Ga5P3As2 in Imm2, (100) surface, 7.8 Å film
functional: BLYP
remark: doubtful: it includes the strain energy of another functional's geometry
E_surf: 0.50 J m-2

HfAlC₂(110) surface in P4/mmm, 6.8 Å thick layer
functional: HISS
remark: doubtful: it includes the strain energy of another functional's geometry
E_surf: 1.39 J m-2